Computed values

At the DFT (PBE) level, a sheet of BiSb5Te9 (uniaxial ΔL/L0 = -1% along the in-plane direction orthogonal to a shortest lattice vector) shows an electron affinity of 4.3 eV.

According to SevenNet-l3i5 (machine-learned potential), InGaNSb (R3m) (+1.6% biaxial strain parallel to (10-10)) has a volume of 23 Å³ per atom.

According to rev-vdW-DF2, HfTi4N5 (I4/m) (-4.5% biaxial strain in the (100) plane) has a computed band gap of 0.0 eV.

According to DFT (r2SCAN), PdNi3GeSi3 (Pm) (+2% biaxial strain parallel to (100)) has a longest distance from Ge to its first shell of neighbours of 2.734 Å and a strain normal to the (100) plane of -1.625 %.

According to DFT (PBE), FeB-type TiSi (Pnma) (+1% uniaxial strain along [010]) has a density of states within about 0.2 eV of the Fermi level of 0.278 states/eV per atom.

According to DFT (PBEsol), YHfFe4 (F-43m) has a density of states within about 0.2 eV of the Fermi level of 0.728 states/eV per atom, a spin polarisation near the Fermi level of 13.92 % and a largest spin moment on one atom of 1.761 μB.

At the SevenNet-l3i5 (machine-learned potential) level, Cd2SSe (R3m) (+1% biaxial strain parallel to (0001)) shows a volume of 28 Å³ per atom.

According to PET-OMat-S (machine-learned potential), Sb4GaVO10 (Cm) (-0.8% biaxial strain parallel to (001)) has an energy relative to the unstrained cell of 0.652 meV/atom and a mean in-plane stress, positive in tension of -0.849 GPa.

At the GFN1-xTB (tight binding) level, anatase TiO2 (I41/amd) (-3% biaxial strain in the (100) plane) shows a lowest optical phonon at the zone centre (negative if imaginary) of -101.7 cm⁻¹.

According to HSE06@PBE, Al6Sb5As (Pm) (uniaxial strain ε = +3% along [100]) has a computed band gap of 1.2 eV.

At the DFT (PBE) level, Co4Al3B2 (P4/mmm) shows a lattice constant a of 8.177 Å and a lattice constant c of 2.736 Å.

At the r2SCAN+D3(BJ)-ATM level, Al3P2As (P3m1) shows an elastic constant C13 of 44.41 GPa, an elastic constant C33 of 173.6 GPa, an elastic constant C44 of 43.59 GPa, a Poisson's ratio (Hill average) of 0.262, a Vickers hardness (empirical estimate) of 7.472 GPa and a longitudinal speed of sound in a polycrystal of 7.326 km/s.